Calculations on Pt2CdSi (Pmmn) with DFT (r2SCAN) yield a volume of 17.5 Å³ per atom.
With r2SCAN+rVV10, we obtain for BiAs3 (R-3m) an ε_2^inter(3 eV) of 20 and an ε_2^inter(5 eV) of 8.7.
With DFT (r2SCAN), we obtain for La2Ga2Al (P4/mbm) a gallium 4p occupation number per atom of 2.1, a band center ε_4p − E_F of occupied Ga states of -1.93 eV, an aluminum 3p occupation number per atom of 2.1 and a band center ε_3p − E_F of occupied Al states of -2.00 eV.
With DFT (r2SCAN), we obtain for TaZnGaAl (I-4m2) a Ta–Al nearest-neighbor distance of 2.66 Å and a Zn–Ga nearest-neighbor distance of 2.66 Å.